Computed values

WC gives tetragonal In2Sc4O in I4/mmm a D(E) averaged from about 0.2 eV below to about 0.2 eV above E_F of 0.575 states/eV per atom.

DFT (PBEsol) predicts that a neutral bismuth monovacancy (6-fold site) in hexagonal Bi3Au2 in P63/mmc (supercell size: 30 atoms) has a D(E) averaged from about 0.4 eV below to about 0.4 eV above E_F of 0.440 states/eV per atom.

optB88-vdW predicts that cubic CrMn4Ti3 in Im-3m (remark: doubtful: it includes the strain energy of another functional's geometry) has a ΔH_f of -0.2 eV per atom.

r2SCAN meta-GGA gives gadolinium substituting for titanium in K2NiF4-type TiSr2O4 (1 out of 5) a total magnetization of the cell of 6 μ_B and a highest spin magnetic moment among all atomic sites of 6.535 μ_B.

DFT-LDA gives a 2D form of rhombohedral ordered GaSe0.5S0.5 in R3m (1L) (remark: doubtful: it includes the strain energy of another functional's geometry) a ΔH_f of -0.6 eV per atom.

revPBE0 gives the neutral oxygen self-interstitial in tetragonal Ac3O4I in P4/mmm (supercell size: 32 atoms) a theoretical largest E_g near the Fermi energy of 3.282 eV and a theoretical E_LUMO − E_HOMO of 3.282 eV.

r2SCAN meta-GGA gives monoclinic HgPbSnO2Cl2 in Cm an electron effective mass m* of 0.55 mₑ.

HSE06 hybrid DFT gives Sb substituting for Ca in Ca2Al2O5 in Ima2 (1 in 8) a theoretical largest E_g near the Fermi energy of 2.375 eV, a theoretical E_LUMO − E_HOMO of 1.796 eV and a total magnetization of the cell of 1 μ_B.

HISS gives the (11-20) surface of MgHg2Zn2Te5 in R3m (4.5 Å film) a theoretical smallest direct gap of 2.930 eV.

HSE06 hybrid DFT gives a (100)-oriented film of AlPdMg4 (approx. thickness 10 Å, In instead of the outermost Mg) a work function Φ of 4.0 eV.

r2SCAN+D3(BJ) predicts that aluminum substituting for tin (site 1 of 2) in trigonal SnZrS3Se in P3m1 (1 out of 6) has a length of lattice vector a of 3.681 Å, a lattice parameter c of 23.49 Å, a mean dopant-site bond length (CN = 6) of 2.455 Å and a change in cell volume per atom of -2.943 %.

HISS predicts that the tetragonal Cu3Pt2 (110) surface in P42/m (8.2 Å slab) has a theoretical band gap of 0.0 eV.